* NiSi2 on Si(111), with Zn segregated at the interface: r2SCAN interface energy 0.37 J/m²
* AgMg(110) on YSi(010) (CrB structure): r²SCAN+rVV10 work of separation 1.63 J/m², work of adhesion (at most twice the metal's surface energy) 1.63 J/m², contact angle 60 degrees, spacing 2.58 Å
* As in place of Si at the interface of Ti3SiC2(0001) on 4H-SiC(0001), 3.05×10¹⁴ per cm²: HSE06 (remark: a lone dopant may differ; an idealized interface; the same calculation in r2SCAN failed its lab check on Si and Ge) energy relative to the main interface site (in place of Si, in the interior of 4H-SiC) 1.90 eV, energy relative to the main interface site (in place of Si, in the third atomic layer of 4H-SiC) 1.26 eV, energy relative to the main interface site (in place of Si, in the first atomic layer of 4H-SiC) 0.00 eV, energy relative to the main interface site (in place of Si, in the interior of Ti3SiC2) -2.05 eV
* cubic AgSbF6(110)/palmierite-type Ba3V2O8(01-12): r²SCAN+rVV10 with HSE06 band edges valence offset (film less substrate) -0.65 eV, conduction offset (film less substrate) -2.66 eV
* trigonal CaMg2Sb2(0001) grown on hexagonal K3Bi(0001): r²SCAN+rVV10 work of separation 0.56 J/m², shortest distance across 2.83 Å, interface dipole 1.16 eV
* I4/m Ga2Te5(121) on C2/m GaTe(20-1): r²SCAN+rVV10 work of separation 0.22 J/m², shortest distance across 3.72 Å, interface dipole 0.17 eV
* Al3W on amorphous HfSiO4: r2SCAN (remark: a learned potential made the glass; this method failed a lab check: effective work function on HfO₂) effective work function 3.878 eV
* crystalline W3AlN4/a-HfO2 interface, with 7 interfacial O atoms per nm²: r²SCAN with HSE06 band edges (remark: a learned potential made the glass; doubtful) hole barrier 3.364 eV